First-principles data

| Formula | Case | Method | Remark | Result |
|---|---|---|---|---|
| gaseous InMe2(dmp) | name: (3-dimethylaminopropyl)dimethylindium (DADI) | r²SCAN-D4//ωB97X-D3(BJ) | not checked against measurements; the ion is at best metastable; a dipole-bound anion wouldn't show in this basis | adiabatic electron affinity (anion optimises to a rearranged structure) -0.26 eV |
| gaseous SnH3(SiH3) | name: trihydrido(silyl)tin | B2GP-PLYP-D3(BJ)//ωB97X-D3(BJ) | not checked against measurements; the ion is at best metastable | EA (adiabatic) -0.12 eV; negative-ion vertical detachment energy 1.14 eV |